First-principles data

[r2SCAN molecular dynamics] restructured bare β-Si3N4(0001) surface, one impact of a neutral 50 eV Ar atom, perpendicular impact 0.1 Å from the topmost atom (N), trajectory 0.10 Å from N at the top and 1.47 Å from Si at −0.6 Å relative to the top, substrate T = 0 K, depth referenced to the highest host atom, negative values above it (remark: one trajectory, not a mean): E_kin,slab(t = 39 fs) = 27.81 eV, E_kin,slab(t = 92.3 fs) = 9.19 eV, E_kin,slab(t = 137 fs) = 10.89 eV, E_kin,slab(t = 185.2 fs) = 8.33 eV, E_kin,slab(t = 216.2 fs) = 6.32 eV, E_kin,slab(t = 257.7 fs) = 5.77 eV